Calculated properties

We ran DFT (r2SCAN) on the (100) surface of NbMn4P2 (space group P42/mnm) (10.0 Å film) (remark: doubtful) and found that its surface energy is 0.55 J/m^2.

When the (010) surface of TiV4Cr (space group C2/m) (6.2 Å film) is calculated with DFT (PBEsol), the surface energy is 2.59 J/m^2.

We ran DFT (r2SCAN) on the (110) surface plane of tetragonal ordered Mg2.5Zn0.5Ag2 (space group P4/mmm, #123) (9.4 Å thick film) and found that its surface energy is 0.90 J/m^2.

When the (001) surface plane of monoclinic BiBO3 (space group P2_1/c, #14) (7.9 Å thick film) is calculated with sX-LDA (remark: doubtful: it includes the strain energy of another functional's geometry), the surface energy is 0.62 J/m^2.